DFT results

Crystal  Symmetry  System  Functional  Transition-state molybdenum magnetic moment [μB]  Transition-state relaxation volume [Å³]  Shortest Mo-Al interatomic distance at the saddle point [Å]  Shortest Mo-Ta interatomic distance at the saddle point [Å]
AlTa₂C  P6₃/mmc  vacancy-assisted Mo migration, on Al's site, paired with a vacancy of Al  r²SCAN  0  1.8  2.58  2.61